We ran r2SCAN+rVV10 on CaSnO$_3$ (001) (Pnma) deposited on ZnSe (110) (F$\bar{4}$3m) and found that its interface separation energy is 1.20 J/m2, its minimum atom–atom distance between film and substrate is 1.98 Å and its interface dipole (ID) is -0.810 eV.
We ran r2SCAN+rVV10 with HSE06 band edges on SrSn$_2$As$_2$ (0001) (R$\bar{3}$m) on MgI$_2$ (0001) (P$\bar{3}$m1) (remark: this method failed a lab check: a barrier's change between two metals on one substrate) and found that its Schottky barrier Φ$_n$ is 0.854 eV and its Schottky barrier Φ$_p$ is 3.28 eV.